Computed values

Calculations on orthorhombic palladium phosphide (Pd₈P) (Cmmm) with r2SCAN yield a formation energy of -0.2 eV/atom.
With RPBE, we obtain for the (010) surface of GdPtGe (Pnma) a barrier to splitting adsorbed N2 in RPBE of 1.54 eV, a barrier to splitting gaseous N2 in RPBE of 1.32 eV, an energy of N2's fragments side by side in RPBE of -0.53 eV, a transition-state energy for splitting N2 in RPBE of 1.32 eV and an adsorption energy of whole N2 in RPBE of -0.22 eV.
With r2SCAN, we obtain for tetragonal WO₃ (P4/ncc) a density of 7.11 g/cm³, an energy above competing phases of 5 meV/atom and a cohesive energy of 6.43 eV/atom. In the lab, WO3 (P21/c) shows a density of 7.16 g/cm³ (crystalline, approximate) and a cohesive energy of 2439.8 kJ/mol (enthalpy of atomisation at 298.15 K).
Calculations on interstitial H in tetragonal intermetallic LuCoGa₅ (P4/mmm) with r2SCAN yield a binding energy of one added H atom of -0.65 eV, a volume that one added H atom takes up of 3.4 Å³ and a change of the cell's net moment with one H atom added of 0.00 μB.
Calculations on rhombohedral ZrNF (R3̄m) with HSE06 yield a calculated least direct gap of 3.42 eV.
Calculations on ZnSe, doped with 10^17.25 cm⁻³ N, grown at 1000 °C with anion share 0 and 10^0 bar of hydrogen with our DFT code (r2SCAN) yield a log10 of the holes per cm³ of 17.12, a log10 of the solubility per cm³ of 19.39 and a supersaturation of -0.829 eV.
Calculations on CH3|Si4|CH3 with 5×10¹² electrons per cm² with VASP (PBE, rigid bands) yield a Stark shift of the gap of -37 meV, a gate voltage of 2.06 V and a capacitance-equivalent thickness of 1.83 nm.
Calculations on monoclinic sodium rhodium fluoride (Na₃RhF₆) (P2₁/c) with r2SCAN yield a formation energy of -2.6 eV/atom.
With r2SCAN, we obtain for tetragonal intermetallic BaScPd₂ (P4/nmm) a density of 5.49 g/cm³, a cohesive energy of 4.17 eV/atom and a states at Fermi level of 0.687 per eV per atom.
Calculations on trigonal HgSb₂O₆ (P3̄1m) with r2SCAN+rVV10 yield a net magnetic moment of 0.0 μB/atom.
Calculations on rhombohedral thallium bismuth copper selenide (TlBi₂CuSe₄) (R3m) with r2SCAN yield a volume of 27 Å³/atom.
With VASP (PBEsol), we obtain for diamond (C), doped with 10^19 cm⁻³ B, grown at 1700 °C with 10^−1 bar of hydrogen, annealed at 600 °C (remark: hydrogen from H2 or its compound with the anion, whichever gives it the lower chemical potential; in holes, at the solubility limit) a log10 of the doping limit per cm³ of 20.32.
With r2SCAN+rVV10, we obtain for TlPd2S3 (P-3m1) a volume of 21 Å³/atom.
Calculations on monoclinic praseodymium phosphide (PrP₅) (P2₁/m) with r2SCAN yield an electronic permittivity by r2SCAN of 11.11.
Calculations on trigonal MgGeTeO₆ (P3̄1c) with HSE06 yield a calculated least direct gap of 4.85 eV and a calculated band gap with spin-orbit coupling of 4.77 eV.
With PBEsol ΔSCF, we obtain for hexagonal LaBr₂F (P6₃/mmc) a Stokes shift of Ce³⁺ of 0.16 eV and a depth of Ce³⁺'s 5d level below the conduction band of 0.28 eV.
With r2SCAN, we obtain for monoclinic NdIrSi₃H (Cm) a volume of 16 Å³/atom.
Calculations on interstitial H in tetragonal intermetallic LuCu₂ (I4/mmm) with r2SCAN yield a binding energy of one added H atom of 0.44 eV, a volume that one added H atom takes up of 1.8 Å³ and a change of the cell's net moment with one H atom added of 0.00 μB.
Calculations on trigonal lithium lead zinc chloride (Li₂PbZn₃Cl₁₂) (P3̄1m) with r2SCAN yield a formation energy of -1.4 eV/atom.
Calculations on tetragonal mercury aluminum telluride (HgAl₂Te₄) (I4̄2m) with HSE06+D3 yield a net magnetic moment of 0.0 μB/atom.
Calculations on trigonal cesium gadolinium oxide (Cs₆Gd₄O₉) (P3̄) with r2SCAN yield a largest atomic moment of 6.86 μB, a magnetisation of 0.00 T and a lead of parallel spins over the best other order of -4 meV per magnetic atom.
Calculations on orthorhombic intermetallic CoPt₄CuAl₂ (Amm2) with PBEsol yield a density of 14.67 g/cm³ and a states at Fermi level of 0.42 per eV per atom.
Calculations on WSe2 (P-62c) with optB86b-vdW yield a density of 8.79 g/cm³ and an energy above competing phases of 14 meV/atom. In experiments on WSe2 (P63/mmc), the density is 9.32 g/cm³.
Calculations on a (103) slab of tetragonal barium magnesium germanide (BaMg₂Ge₂) (I4/mmm) with r2SCAN yield a surface energy of 0.6 J/m2.